{"compound": "Ru(0001) (clean)", "system": "band of the C-O stretch of CO bonded to Ru (one mode per cell) at the reacting site after the step CoCp(CO)2 → Co(C5H5)(CO)* + CO*, 1.0 nm² supercell", "method": "rev-vdW-DF2", "remark": "not checked against measurements; the product may have lower forms", "infrared intensity I⊥ (per cell, field perpendicular to the surface plane) [km/mol]": 110}